Computed values

At the r2SCAN on r2SCAN+rVV10 geometries level, one Kr atom in densified glassy SiO2 (at one cell's lowest site, centred 2.97 Å from the nearest atom of the undisturbed glass, closest contact Kr to O 3.09 Å) (remark: not checked against measurements; the glass is a bond-switching model) shows a solution energy (relative to the free gas, negative if bound) of 0.09 eV. At the r2SCAN+rVV10 level, β-Si3N4(0001) with 6.0 OH and 6.0 NH per nm² (remark: this level lies at the slab's back; the surface is metastable, as it has a lower form; a thin slab's edges, which may be those of its other face) shows a CBM vs. vacuum of -1.92 eV. According to HSE06 on r2SCAN geometries, an In atom (bonded to 6 O at 2.05 to 2.56 Å) in InGaZnO4 quenched into the amorphous state at 3 K ps⁻¹ (defect-free, quenched sample 2) (remark: such values missed their lab check, which had only other elements; a learned potential made the glass) has a ¹¹⁵In quadrupolar coupling constant C_Q of 330 MHz. According to rev-vdW-DF2, an individual Rh atom on an uncovered GaN(10-10) substrate (unreacted with the surface) (remark: the same calculation in r2SCAN+rVV10 missed its lab check) has an adsorption energy relative to the isolated gas-phase atom (positive = exothermic) of 3.42 eV. According to rev-vdW-DF2, I atom adsorbed on the Al/Ir-terminated (110) surface of IrAl (remark: this method missed its lab check) has an adsorbate binding energy (negative = attractive) of -2.93 eV and a formation energy w.r.t. HI(g) + H2(g) of -1.80 eV. At the r2SCAN+rVV10 level, an isolated slab with 6 metal-atom layers built from bulk ferroelectric Pca21 Hf0.5Zr0.5O2 in the (101) orientation (polar axis c, Hf and Zr in alternate planes, 1×2 cell, with 1 × (O²⁻ added on the positive face and O²⁻ taken off on the negative face) per 74 Å² cell) (remark: not checked against measurements) shows a mean bond distance from O to its 2 nearest-neighbor cations at the surface the polarization points toward of 1.99 Å, an average Bader charge of 2-fold coordinated O on the positive polar surface of -1.25 e, a mean bond distance from O to its 3 nearest-neighbor cations at the surface the polarization points toward of 2.12 Å and an average Bader charge of 3-fold coordinated O on the positive polar surface of -1.32 e. At the HSE06 hybrid DFT level, a Hf vacancy in monoclinic hafnium dioxide (charge +1, spin 1/2, about C1 symmetry, nucleus: Hf with 7 O at 2.03 to 2.19 Å, 2.18 Å from the atom with the most spin) (remark: a lower, rearranged state exists; the state is in doubt) shows a local spin population from Voronoi analysis of -0.014 electrons, a spin-up minus spin-down s occupation in the atom's PAW sphere of -0.001 electrons, a Np↑ − Np↓ in the atom's PAW sphere of -0.001 electrons and a d-orbital spin population in the atom's PAW sphere of -0.013 electrons. At the LC-ωPBE-D3(BJ)/SMD//B3LYP-D4 level, the aqueous cleavage of the Si-N bond of Si(NH2)3-NHSiH3 (a cluster model of silicon nitride) by water (helped by NH4⁺) (3 further explicit waters, etchant at 1 mol/L, associative path) (remark: this method missed its lab check) shows a Gibbs free energy of the fourth transition state (H transfer) relative to the separated reactants at 25 °C of 11.5 kJ mol⁻¹, a free energy ΔG of the fourth reaction intermediate referenced to infinitely separated reactants (adduct, 25 °C) of 4.9 kJ mol⁻¹, a ΔG(TS5) vs. separated reactants (H transfer, 25 °C) of 13.8 kJ mol⁻¹, a G(fifth intermediate, adduct) − G(separated reactants) at 25 °C of 2.7 kJ mol⁻¹, a TS6 Gibbs energy vs. free reactants (Si-N bond rupture, 25 °C) of 8.8 kJ mol⁻¹ and a ΔG of the product complex vs. separated reactants (25 °C) of -71.5 kJ mol⁻¹. At the r2SCAN+rVV10 level, the etch step Cl2(g) → Cl (held as an anion, near the surface but with no covalent bond to it) + Cl (on the site's own Si and its neighbour Si), with the surface's Si-Si (the named bond) parted (the first reaction of Cl2 near the Si-Si dimer bond of (*Ge)2(*SiCl)SiCl; Ge in place of two of the site's Si neighbours) on Si(100) 2×1 with both atoms of every dimer bearing one Cl (1.18 nm² cell) shows a Cl-Cl distance at the transition state, a bond that the reaction breaks of 2.11 Å and a lower-bound estimate of the imaginary harmonic frequency at the transition state of 85 cm^-1. According to DD-RSH-CAM, a Sb substitutional on S in wurtzite cadmium(II) sulfide (P6_3mc) has a nearest-neighbour distance dNN of Sb (neighbour: S), charge +3 of 2.46 Å, an off-centre displacement of the Sb atom at charge +3 of 2.02 Å, a nearest-neighbour distance dNN of Sb (neighbour: Cd), charge +1 of 2.80 Å, an off-centre displacement of the Sb atom at charge +1 of 0.06 Å, a nearest-neighbour distance dNN of Sb (neighbour: Cd), charge 0 of 2.73 Å and an off-centre displacement of the Sb atom at charge 0 of 0.07 Å. At the r2SCAN meta-GGA level, Pt diffusion by exchange with a vacancy in dititanium nitride (P4_2/mnm) (on Ti's site, paired with a vacancy of Ti) (remark: not checked against measurements; activation energies built on it missed their lab check) shows an activation energy for migration within the (001) plane of 2.24 eV, an upper-bound activation energy for migration in three dimensions of 2.26 eV and a maximum saddle-point energy of the dopant-moving jumps, with the lowest dopant–vacancy pair as zero of 0.93 eV. According to PBEsol ΔSCF on r2SCAN+rVV10 geometries, a Mo atom (bonded to 5 Cl, and to O of the surface) of intact adsorbed MoCl5 on (0001) face of ruthenium with 25% of its hcp hollows filled by oxygen in a 2×2 superstructure (coverage 0.99 per nm²) (remark: not checked against measurements; at best metastable, as a reacted form is lower; about the mean of a spin-split line; less sure for a transition metal in a compound) has a Mo 3d5/2 binding energy plus the adsorbate-free surface's work function minus the 3d5/2 binding energy of Mo bonded to 6 C in gaseous molybdenum hexacarbonyl of -0.85 eV. According to RPBE//rev-vdW-DF2, the reaction Rh(C2H4)(Cp)* → Rh(C2H4)* + (Cp)* on Rh(211) (remark: no saddle, as the path falls straight to the products) has a top of the proposed energy profile, referenced to the adsorbed reactant of 0.08 eV. At the r2SCAN+rVV10 level, wurtzite AlN with 4.17% Li and 4.17% Ta on the cation sublattice (stress-free, one quasi-random Al44Li2Ta2N48 cell) (remark: this method missed its lab check) shows a basal-plane high-frequency permittivity ε∞,11, 3 ∥ c of 4.38 and an out-of-plane optical dielectric constant (parallel to c) of 4.64. At the r2SCAN-D4//ωB97X-D3(BJ) level, the gas-phase ion-pair formation e⁻ + PH2(NMe2) → PH(NMe2)⁺ + H⁻ + e⁻ (remark: not checked against measurements) shows a thermochemical reaction threshold ΔE(0 K) of 9.11 eV. According to LDA on r2SCAN+rVV10 geometries, a shorted capacitor of polar (Pca21) Hf0.5Zr0.5O2 (111) between Ru(0001) electrodes (6 cation planes thick, ordered alloy, hcp Ru strained to fit the film, abrupt single-domain model, polarization counted from cubic fluorite, with 1 O added for each outermost cation at its top interface, polarized away from the top interface) (remark: not checked against measurements) has an electric field in the film perpendicular to the interfaces (positive in the polarisation direction) of -3.3 MV/cm. At the scalar-relativistic r2SCAN level, the Ne + Y system (two neutral atoms in free space) (lowest electronic state found) shows a HOMO energy at 0.5 Å of -4.00 eV, a HOMO energy at 0.6 Å of -2.36 eV, a HOMO energy at 0.7 Å of -3.04 eV, a HOMO energy at 0.8 Å of -3.09 eV, a HOMO energy at 0.9 Å of -2.66 eV and a HOMO energy at 1 Å of -3.57 eV. According to r2SCAN on r2SCAN+rVV10 geometries, the reaction Si-CH3 + HCl → Si-Cl + CH4 of one molecule with one Si-CH3 bond in organosilicate glass (SiCOH) with one methyl group to three Si (modelled as Si30C10O55H30) (at one 1.84 Å bond picked for a low transition state, with the attacked Si bonded to 3 O and 1 C, and the leaving C to 3 H and 1 Si at angles of 110°, 111° and 112° to the bond) (remark: barely checked against measurements; the glass is a bond-switching model; probably about 0.2 eV too low, to judge by coupled cluster on molecules) has a ΔE‡ (relative to the separated gas molecule and glass) of 1.81 eV and an activation energy Ea from the lowest-energy pre-reaction state at the bond of 2.01 eV. At the HSE06-D3(BJ)//r2SCAN+rVV10 level, the ligand transfer F* + AlCl(CH3)2 → Cl* + AlF(CH3)2, which hands Cl to a top Ga atom (originally bonded to 5 F) on GaF3(01-12) at its fivefold site (2.01 nm² cell) (remark: not checked against measurements; the ligand ends on another atom) shows a ΔE (separated reactants → separated products) of -0.46 eV. At the HSE06 hybrid DFT level, a Si dangling bond (backed by two Si and one O) with added NH2 near the interface of HfO2/SiO2 on Si(001) (0.6 Å into the Si from interface 1, the upper (001) face of Si against SiO2) (remark: one site in one model; the site was built around H, so may be tight; a lower structure may be missing; not checked against measurements) shows a passivation reaction energy (negative if exothermic) exchanging atoms with N2 molecules and H2 molecules (Fermi level at mid-gap of Si) of -2.42 eV and a ΔE_rxn for passivation (NH3 in, 1/2 H2 out, EF at Si midgap, neg. = exothermic) of -1.31 eV. At the transition-state theory with Eckart tunneling on ωB97M-V//ωB97X-D3(BJ) level, the gas-phase reaction Si(CH3)3(N(CH3)2) + SiH3OH → Si(CH3)3(OSiH3) + HN(CH3)2 (second reactant: a molecular model of a lone silanol, in its smallest model; surface modeled: silica) (remark: not checked against measurements) shows a log10 of the per-collision reaction probability at 100 °C in the high-pressure limit of -12.4, a log10 of the per-collision reaction probability at 200 °C in the high-pressure limit of -11.2, a log10 of the per-collision reaction probability at 300 °C in the high-pressure limit of -10.4 and a log10 of the per-collision reaction probability at 400 °C in the high-pressure limit of -9.8. At the r2SCAN-D4//ωB97X-D3(BJ) level, the gas-phase dissociation HfCpF3 → HfF3 + Cp (remark: not checked against measurements) shows a bond dissociation energy at 0 K of 4.20 eV. At the RPBE ΔSCF on r2SCAN+rVV10 geometries level, a surface Cu atom (bonded to H and 9 Cu, and to Si of the adsorbate; 0.1 Å above the adsorbate-free surface's top heavy atom; one of 2 alike) beside intact adsorbed SiH4 on adsorbate-free Cu (111) facet (coverage 1.14 per nm²) (remark: its lab check passed, but had no case like this) shows a Cu 2p3/2 core-level binding energy relative to EF (calibrated against one experimental peak) of 933.33 eV and a copper 2p3/2 core-electron binding energy shift (ΔCEBE) from the same level in the substrate of 0.52 eV. At the TASK on r2SCAN geometries level, F-substituted β-Ga2O3 (C2/m, F on O sites, F/(F+O) = 5.56 at.%, 3.2×10²¹ cm⁻³) (periodic array of neutral dopants, site beside 3 Ga (1 of them tetrahedral), at the undoped r2SCAN lattice, site symmetry m, no spin-orbit coupling) (remark: the same calculation in HSE06 missed its lab check; another form is close in energy, and other methods may prefer it) shows a Fermi level position above the VBM of 5.608 eV, a blue shift of the absorption edge of 1.555 eV, an electron optical effective mass of 0.603 m_0 and a bare plasma energy of 2.69 eV. According to BEEF-vdW on rescaled rev-vdW-DF2 geometries, the surface-bound O atom on a slab of CoAl(110) with Al and Co in the top layer (1.5 O atoms/nm², most stable site) (remark: the same calculation in rev-vdW-DF2 missed its lab check on pure metals) has an adsorption energy Ead of oxygen with μ_O = E(H2O) − E(H2) (gas-phase molecules, Ead < 0 exothermic) of -0.74 eV. According to transition-state theory on optB88-vdW//r2SCAN+rVV10, the reaction MoO2(acac)2 → MoO(acac)2* + O* (with further changes of bonds; MoO2(acac)2 = bis(acetylacetonato)dioxomolybdenum) on clean (001) surface of C54-type TiSi2 (1.57 nm² cell, gas at 10 Pa) (remark: r2SCAN+rVV10 missed its lab check on sticking probabilities; a higher saddle may lie on the way; its electronic state is in doubt; other bonds change too; the slab has a lower form) has a log10(k_rev/s⁻¹) at 250 °C of 8.3 and a log10 of the reaction probability per surface collision at 250 °C of 0.0. According to optB88-vdW on rev-vdW-DF2 geometries, an ordered monolayer of the thiol C11H24OS (R-SH → RS* + ½ H2, R = 11-hydroxyundecyl) on Mo(110) (clean surface) (4.09 molecules per nm², 2 per cell) (remark: not checked against measurements) has a ΔE_rxn per molecule (vs uncoated surface + gas, negative if favourable) of -3.68 eV. At the ωB97M-V//PBE0-D3(BJ) level, the gas-phase reaction Rh(thd)(cod) → Rh(cod) + thd (cod: 1,5-cyclooctadiene, thd: 2,2,6,6-tetramethyl-3,5-heptanedionato) (remark: not checked against measurements) shows a BDE at 298 K of 429.0 kJ mol⁻¹, a reaction Gibbs free energy at 298 K and 1 bar of 356 kJ mol⁻¹, a reaction Gibbs free energy at 500 K and 1 bar of 305 kJ mol⁻¹ and a reaction Gibbs free energy at 700 K and 1 bar of 254 kJ mol⁻¹. According to PBE0-D3(BJ), the gas-phase reaction ZrCp2Me2 → ZrCp2Me + Me has a Zr-C bond distance to the departing ligand in the reactant complex of 2.269 Å, a summed Wiberg-Mayer bond order to the departing ligand of 0.82, a relaxed bond stiffness (inverse compliance) of the bond being cleaved of 160 N/m, a net Bader charge on the leaving group in the reactant of -0.55 e and a vertical bond dissociation energy, electronic energy only of 323 kJ mol⁻¹. According to ωB97X-D3(BJ), the gas-phase protolysis Ir(acac)(CO)2 + CH3OH → Ir(CH3O)(CO)2 + Hacac (Hacac: acetylacetone (enol), acac: acetylacetonate) has an entropy of activation at 298 K and 1 bar (singlet pathway, from separated reactants) of -156.7 J/(mol K) and a ΔZPVE from the separated reactants to the singlet TS of 2.0 kJ mol⁻¹. At the harmonic transition-state theory on optB88-vdW//rev-vdW-DF2 level, the dissociation of SiHI* into SiI* and H* on the Si-terminated TiSi(210) surface (lattice parameters b < c < a) (remark: the same calculation in rev-vdW-DF2 missed its lab check on barriers) shows a log10 kf(200 °C) in s⁻¹ of 9.1, a log10 kf(300 °C) in s⁻¹ of 9.9, a log10 kf(400 °C) in s⁻¹ of 10.4 and a log10 of the backward rate constant in site⁻¹ s⁻¹ at 300 °C and unit coverages of 11.9. At the r2SCAN+rVV10 with HSE06 band edges level, interstitial Mg in zinc-blende ZnTe (remark: a lower state may be missing; the guest may have taken a host atom's site) shows a zero-phonon energy for electron capture at a centre of charge +1 of 1.20 eV, a reorganisation energy λ for electron capture by a centre of charge +1 of 0.19 eV, an average phonon energy ⟨ħω⟩ for electron trapping at a defect of charge +1 of 19 meV, a lower bound on the HR factor for electron capture at charge +1 of 9.8, a classical barrier for electron capture by multiphonon emission at a center of charge +1 of 1.34 eV and a FWHM at room temperature of the luminescence from electron capture by a centre of charge +1 of 0.24 eV.